First-principles data

We ran r²SCAN on r²SCAN+rVV10 geometries on a Br atom (in Br3Ti; bonded to Ti, and to 3 Ru of the surface) of reacted TiBr4 (split into Br3Ti (on O and Ru) and Br (on Ru)) on Ru(0001), with a quarter layer of O in hcp hollows (2×2) (coverage 0.99 per nm²) (remark: other products may be lower) and found that its Bader charge of Br (ground state) is -0.40 e, its Bader charge of Br (with the core hole, counting its charge) is 0.01 e and its adsorbate's gain of Bader electrons with the core hole (which overstates the charge transfer) is 0.70.
When an extra Br atom in amorphous WSi2 (in one cell, at the most stable site, with nearby atoms W 2.50, W 2.57, Si 2.77 Å away) is calculated with r2SCAN meta-GGA (remark: a most stable site has a host atom moved to another place, and a lower one may have been missed; a learned potential made the glass), the Bader charge of Br is -0.54 e, the rough partial volume of Br is 22.6 Å³ and the largest displacement of a host atom (one of Si) is 2.32 Å.